Computed values

Al1 Mo5 (space group P2/m) | PET-MAD-S 1.6 (machine-learned potential) | average volume per atom: 15 Å³ per atom
Ag1 Ba2 Cu1 N1 (space group P4/mmm) | SevenNet-0 (machine-learned potential) | average volume per atom: 26 Å³ per atom
KInO2 (space group R-3m) | B3LYP | average volume per atom: 15 Å³ per atom
NaK3TiS4 (space group P-43m) | DFT (r2SCAN) | average volume per atom: 45 Å³ per atom